First-principles data

Q: What does PBEsol give for Ag3Zn6GaB2O12 (I222)?
A: The formation energy referenced to the I-42m phases of AgZn<sub>2</sub>BO<sub>4</sub> and AgZn<sub>2</sub>GaO<sub>4</sub> is 8.146 meV atom⁻¹.